Compound & Space group & Theory & Result & lab value \\
\hline
H₄Na₃Pt & Cmcm & DFT-r2SCAN & stiffness coefficient c44 10.3 GPa; stiffness coefficient c55 9.7 GPa; stiffness coefficient c66 16.7 GPa & - \\
La₂PtTe & R3̄m & r2SCAN+rVV10 & electronic density of states at the Fermi level N(EF) 0.41 per eV per atom & - \\
zinc silicate & I4̄2d & r2SCAN + SOC & electronic band gap at the r2SCAN+SOC level 3.40 eV & Zn2SiO4 (willemite, R-3): band gap 5.4 eV \\
AgBa₂F₈ & Immm & DFT-r2SCAN & main component Vzz of the EFG tensor at Ag -17.8 ×10²¹ V/m²; asymmetry parameter of the electric field gradient at Ag 0.38; main component Vzz of the EFG tensor at Ba 0.104 ×10²¹ V/m²; asymmetry parameter of the electric field gradient at Ba 0.04; size of the Ba NMR quadrupolar coupling CQ 0.591 MHz; highest NQR transition frequency for Ba 0.296 MHz & - \\